Computed values

We ran WC on CoRbSe2 (I-4m2) and found that its mean density of states in a window of roughly ±0.2 eV centred on EF is 0.925 states/eV per atom.
When ZnCdTe2 (Pmc2_1) (strained +1.5% in shear between [100] and [001]) is calculated with GGA-PBEsol, the E(ε) − E(0) is 0.321 meV/atom and the shear component of the stress tensor is 0.222 GPa.
When Sc3As2S (P-3m1) is calculated with LDA, the mean atomic volume is 18.4 Å^3/atom.
When Pb2Ge2STe3 (R3m) is calculated with LDA, the calculated lowest direct band-gap energy E_dir is 0.439 eV.
We ran GGA-PBEsol on In5N2AsSb2 (R3m) and found that its unit cell dimension a is 4.048 Å, its length of lattice vector c is 52.25 Å, its ρ is 6.183 g cm⁻³ and its average nearest-neighbor distance is 2.414 Å.
We ran r²SCAN on Al2PSb (R3m) (at a pressure of 4 GPa) (remark: doubtful: two programs disagree under PBEsol) and found that its mean phonon thermal conductivity κph at a temperature of 300 K is 41.87 W/(m·K), its lattice thermal conductivity κL along c at 300 K is 33.58 W/(m·K) and its average κL at 300 K (isotopically pure) is 42.85 W/(m·K).
When WV2 (I4/mmm) is calculated with HSE, the mean density of states in a window of roughly ±0.2 eV centred on EF is 0.966 states/eV per atom and the mean Fermi velocity ⟨vF⟩ is 5.041 10⁵ m/s.
When MgZrIrIn (F-43m) (+1.5% uniaxial strain along [110]) is calculated with GGA-PBEsol, the E(ε) − E(0) is 1.668 meV/atom and the uniaxial stress (+ tensile, − compressive) is 2.043 GPa.